Task: estimate the DD-PBE0 result for interstitial H in amorphous In-Ga-Zn oxide (In:Ga:Zn = 2:1:2) (161-atom sample no. 1) (remark: a learned potential made the glass; the activation energy is too high, to judge by measurements).
Answer: E_m (long-range, from the deepest site), q = +1 1.25 eV

Task: estimate the DD-PBE0 result for hydrogen interstitial in melt-quenched amorphous InGaZnO₄ (3 K/ps) (S2 (168-atom structural model)) (remark: a learned potential made the glass; the activation energy is too high, to judge by measurements).
Answer: E_m (long-range, from the deepest site), q = +1 1.46 eV